Calculated properties

## AlSb, Rh$_\text{Al}$
HSE results
ZPL position for electron capture by a center of charge 0: 0.96 eV

## monoclinic As$_2$Te$_3$, C$_\text{i}$
r2SCAN+rVV10 with HSE06 band edges results
remark: a lower state may be missing; this method missed its lab check on levels
ZPL position for electron capture by a center of charge -1: 0.41 eV

## Al$_2$MgO$_4$ spinel, Mn$_\text{i}$
DD-RSH-CAM results
remark: a lower state may be missing; this method missed its lab check on levels
ZPL position for electron capture by a center of charge +3: 6.46 eV
E$_{rel}$ (e⁻ capture at q = +3): 2.03 eV
average phonon energy for electron capture in charge state +3: 78 meV
classical nonradiative multiphonon (NMP) barrier for electron capture in charge state +3: 2.42 eV
peak emission energy E$_{em}$ for electron capture at charge +3 (if radiative): 4.43 eV
emission FWHM at room temperature for electron capture in charge state +3: 0.98 eV

## CdI2-type HfS$_2$, Ti$_\text{Hf}$
DD-RSH-CAM results
remark: this method missed its lab check on levels
0–0 transition energy for hole capture starting from charge state -1: 1.39 eV
Franck–Condon relaxation energy on hole trapping by the -1 charge state: 0.48 eV
⟨ħω⟩ (h⁺ capture, initial q = -1): 36 meV
Huang–Rhys factor (lower bound) for hole capture in the -1 charge state: 13.3
crossing-point barrier for nonradiative multiphonon hole capture by the center in charge state -1: 0.43 eV
PL band maximum ħω_max for radiative capture of a VBM hole in charge state -1: 0.91 eV

## 2H-MoSe$_2$, Er$_\text{Mo}$
HSE results
remark: the carriers may be the host's own; not checked against measurements
ZPL position for electron capture by a center of charge 0: 1.13 eV
E$_{rel}$ (e⁻ capture at q = 0): 0.03 eV
peak emission energy E$_{em}$ for electron capture at charge 0 (if radiative): 1.10 eV
emission FWHM at room temperature for electron capture in charge state 0: 0.09 eV

## ordered Mg$_{0.5}$Zn$_{0.5}$Se (P-4m2), W$_\text{Mg}$, alloy with ordered site occupancies
r2SCAN+rVV10 with HSE06 band edges results
0–0 transition energy for hole capture starting from charge state +1: 1.55 eV
Franck–Condon relaxation energy on hole trapping by the +1 charge state: 0.46 eV
⟨ħω⟩ (h⁺ capture, initial q = +1): 23 meV
Huang–Rhys factor (lower bound) for hole capture in the +1 charge state: 19.7
crossing-point barrier for nonradiative multiphonon hole capture by the center in charge state +1: 0.65 eV
free-to-bound emission linewidth at room temperature (hole capture in charge state +1): 0.37 eV

## wurtzite CdS (P6$_3$mc), Pt$_\text{i}$
HSE results
remark: a lower state may be missing; a charge may not be stable; this method missed its lab check on levels
ZPL position for electron capture by a center of charge +1: 1.38 eV
E$_{rel}$ (e⁻ capture at q = +1): 0.39 eV
average phonon energy for electron capture in charge state +1: 30 meV
Huang–Rhys factor (lower bound) for electron capture in the +1 charge state: 12.9
classical nonradiative multiphonon (NMP) barrier for electron capture in charge state +1: 0.62 eV
peak emission energy E$_{em}$ for electron capture at charge +1 (if radiative): 0.98 eV

## A-type La$_2$O$_3$, Bi$_\text{La}$
r2SCAN with HSE06 band edges results
0–0 transition energy for hole capture starting from charge state -2: 3.69 eV
Franck–Condon relaxation energy on hole trapping by the -2 charge state: 1.08 eV
⟨ħω⟩ (h⁺ capture, initial q = -2): 35 meV
Huang–Rhys factor (lower bound) for hole capture in the -2 charge state: 30.5
crossing-point barrier for nonradiative multiphonon hole capture by the center in charge state -2: 1.57 eV
free-to-bound emission linewidth at room temperature (hole capture in charge state -2): 0.60 eV